First-principles data

Compound & Symmetry & System & Method & Result & experimental value \\
\hline
hexagonal La$_2$ScAlO$_6$ & No. 187 & - & DFT (LDA) & hole effective mass m$_h$* harmonically averaged over directions 2.124 m_0 & - \\
MoS$_2$ & - & isolated sheet, in-plane strain: -1.2%, biaxial & DFT (PBE) & hole effective mass m$_h$* harmonically averaged over directions 0.590 m_0; energy difference ΔE with respect to the unstrained lattice 4.802 meV atom⁻¹; mean in-plane stress (σ$_{xx}$ + σ$_{yy}$)/2 (negative in compression) -2.075 N/m & - \\
trigonal Al₄GaInN₆ & P3m1 & - & DFT (PBE) & hole effective mass m$_h$* harmonically averaged over directions 0.770 m_0 & - \\
wurtzite AlSb & P63mc & +1.5% biaxial strain in the (0001) plane & MS2 & hole effective mass m$_h$* harmonically averaged over directions 0.237 m_0; energy difference ΔE with respect to the unstrained lattice 5.156 meV atom⁻¹; mean biaxial stress (tension positive) 1.854 GPa & unstrained AlSb (F-43m): hole mass 0.4 m_e \\